Within r²SCAN+rVV10, Ca-doped layered hexagonal ZnO (25% of cation sites, layers held flat) (clamped to the wurtzite phase's (0001) plane at 0% biaxial strain, one quasi-random Zn36Ca12O48 cell) is found to have a CN_eff(Zn) of 3.4, an average bond length l$_{av}$ of Zn of 1.930 Å, a CN_eff(Ca) of 4.7, an average bond length l$_{av}$ of Ca of 2.215 Å, a CN_eff(O) of 3.3 and an average bond length l$_{av}$ of O of 1.975 Å. Within r²SCAN+rVV10, layered hexagonal (held flat) ZnO with Cd on 8.33% of the cation sites (clamped to the wurtzite phase's (0001) plane at 0% biaxial strain, one quasi-random Zn44Cd4O48 cell) is found to have a CN_eff(Zn) of 3.2, an average bond length l$_{av}$ of Zn of 1.893 Å, a CN_eff(Cd) of 4.0, an average bond length l$_{av}$ of Cd of 2.136 Å, a CN_eff(O) of 3.2 and an average bond length l$_{av}$ of O of 1.903 Å. Within r²SCAN+rVV10, manganese-doped wurtzite ZnO (33.3% of cation sites) (stress-free, one quasi-random Zn32Mn16O48 cell) (remark: an electronic state is unsure) is found to have a CN_eff(Zn) of 4.0, an average bond length l$_{av}$ of Zn of 1.972 Å, a CN_eff(Mn) of 4.0, an average bond length l$_{av}$ of Mn of 2.038 Å, a CN_eff(O) of 4.0 and an average bond length l$_{av}$ of O of 1.992 Å. zincblende Zn$_{0.67}$Mg$_{0.33}$O with 4.17% Ca cation substitution (stress-free, one quasi-random Zn30Mg16Ca2O48 cell) was studied in r²SCAN+rVV10, where its CN_eff(Zn) equals 4.0, its average bond length l$_{av}$ of Zn equals 1.973 Å, its CN_eff(Mg) equals 4.0, its average bond length l$_{av}$ of Mg equals 1.961 Å, its CN_eff(Ca) equals 4.0 and its average bond length l$_{av}$ of Ca equals 2.186 Å.